| Compound | Space group | Functional | Remark | Result |
|---|---|---|---|---|
| TlPbPSe4 | Pna21 | r2SCAN+rVV10 shifted to the HSE06 gap | - | calculated E_onset − Eg 0.37 eV; energy at which direct absorption first reaches 10 per micrometre 2.74 eV; absorption coefficient at 589 nm from direct transitions 0.46 per μm; limiting efficiency of a 0.5-micrometre-thick solar cell based on the direct absorption spectrum 15.6 % |
| In3NpCl7 | Cm | r2SCAN+U | - | 3p orbital population per Cl atom (occupied states) 5.3; normalized first moment of the occupied Cl 3p projected density of states about the VBM -2.83 eV |
| Ba2TeSe4 | P21/m | r2SCAN+rVV10 | - | energy above hull (E_hull) 61 meV atom⁻¹; cohesive energy 3.90 eV atom⁻¹; mass per unit volume 5.34 g/cm^3; formation energy E_f calculated with spin–orbit coupling (SOC) -1.358 eV atom⁻¹ |
| Ag14AuCu | Amm2 | r²SCAN | - | Cu 3d PDOS at EF (states/eV/Cu atom) 0.074; Ag 4d PDOS at EF (states/eV/Ag atom) 0.033; Au 5d PDOS at EF (states/eV/Au atom) 0.062 |
| As4Ca3Si2 | C2/c | r²SCAN | - | second-order elastic constant C44 29.9 GPa; second-order elastic constant C55 30.6 GPa; second-order elastic constant C66 48.1 GPa; second-order elastic constant C15 2.2 GPa; second-order elastic constant C25 -2.9 GPa; second-order elastic constant C35 2.6 GPa |
| TiCo3B2 | P6/mmm | r²SCAN | metallic, and in good metals electrons carry most of the heat | B/G 1.74; longitudinal sound velocity 8.06 km s⁻¹; S-wave velocity VS 4.60 km s⁻¹; Debye-averaged speed of sound 5.11 km s⁻¹; θ_Debye 716 K; minimum phonon thermal conductivity 2.1 W/m-K |
| BiLa3Mn8O20 | Pm | r2SCAN+U | - | Bader partial charge averaged over La sites 2.21 e; Bader partial charge averaged over Bi sites 2.04 e; Bader partial charge averaged over Mn sites 1.90 e; Bader partial charge averaged over O sites -1.19 e |
| CaCl6RbRu | P312 | r2SCAN+rVV10 | - | in-plane (ab) electron effective mass 34 mₑ |
| NbCuAl2 | P4/mmm | r²SCAN | - | enthalpy of formation -0.39 eV atom⁻¹ |
| BeCa2N2 | I4/mmm | r2SCAN shifted to the HSE06 gap | - | calculated E_onset − Eg 0.97 eV; energy at which direct absorption first reaches 10 per micrometre 3.48 eV; absorption coefficient at 589 nm from direct transitions 0.00 per μm; limiting efficiency of a 0.5-micrometre-thick solar cell based on the direct absorption spectrum 3.4 % |
| TaNb6Pd | I4/mmm | r²SCAN | - | worst-axis ρ0λ 16.6 ×10⁻¹⁶ Ω m² |
| GaPtSrZn2 | Imm2 | r²SCAN | - | density of states at the Fermi level 0.38 per eV per atom |
| LaPdBr | P-3m1 | r2SCAN+rVV10 | - | electron band mass 5.90 mₑ |
| AgCaLaSe2Te | Cmcm | r2SCAN+rVV10 shifted to the HSE06 gap | - | calculated E_onset − Eg 0.65 eV; energy at which direct absorption first reaches 10 per micrometre 3.00 eV; absorption coefficient at 589 nm from direct transitions 0.45 per μm; limiting efficiency of a 0.5-micrometre-thick solar cell based on the direct absorption spectrum 12.5 % |
| Rb3Se3TaTe | R3m | HSE | - | calculated Eg^dir 2.87 eV; calculated band gap in the presence of spin-orbit coupling 2.69 eV; calculated minimum direct band gap with spin-orbit coupling 2.69 eV |
| ordered Rb0.5K2.5As | P3m1 | r2SCAN+rVV10 | - | enthalpy of formation -0.46 eV atom⁻¹ |